Calculated properties

Within r2SCAN+rVV10, the etch step (*Si)2(*SiF)CF + HF(g) → (*Si)2CHF + *SiF2 (HF breaking the C-Si dimer bond; C in place of the reacting Si atom) on (100) silicon with a 2×1 dimer reconstruction and every dimer atom singly F-terminated (periodic slab with a lateral area of 1.18 nm²) is found to have a ZPE correction to E_ads (before reaction) of 0.07 eV and a ZPE correction to ΔE_rxn (product relative to separated reactants) of 0.13 eV.